Simulation summary

HSE predicts that trigonal TiV<sub>2</sub>Rh<sub>9</sub> (P-3m1) has a lowest ω<sub>opt</sub>(Γ) (< 0 if imaginary) of 102.3 cm⁻¹.

PBEsol+U gives triclinic ZnYGaSe<sub>2</sub>STe (P1) a calculated lowest direct band-gap energy E<sub>dir</sub> of 1.264 eV.

GGA-PBEsol predicts that monoclinic BePb<sub>2</sub>SnTe<sub>4</sub> (P2/m) has an average DOS within approximately ±0.2 eV of the Fermi level of 0.095 states/eV per atom, an arithmetic mean of the Voigt and Reuss shear moduli of 23.81 GPa, an aggregate Young's modulus Y (VRH) of 61.48 GPa, a Poisson's ratio ν<sub>H</sub> in the Hill approximation of 0.291, a speed of sound (longitudinal, polycrystalline) of 3.271 km s⁻¹ and a S-wave velocity of the polycrystalline material of 1.776 km s⁻¹.

GGA-PBEsol predicts that rhombohedral LaInS<sub>2</sub> (R-3m) (remark: doubtful: the gap is so narrow that the bands may be crossed or inverted) has a calculated bandgap of 0.0 eV.